First-principles data

crystal; space group; case; theory; result
Nb3Cu; No. 223; -; DFT (LDA); calculated bandgap energy 0.00 eV
Mn3VSe8; No. 164; -; rVV10; "elastic constant C13 26.47 GPa; elastic constant C33 41.68 GPa; elastic constant C44 12.73 GPa; maximum zone-centre vibrational frequency of the computational cell 263.7 cm⁻¹; maximum local spin moment 3.018 μ_B; ΔE_mix vs. P-3m1 MnSe2 and P-3m1 VSe2 9.105 meV per atom"
RbMgAuS2; No. 67; -; SOGGA; average electron effective mass 0.37 m_e
MgRuGa; No. 47; (100) plane strained biaxially by +2.4%; HISS; lowest optical-branch frequency at the BZ center (negative for an imaginary mode) 146.8 cm⁻¹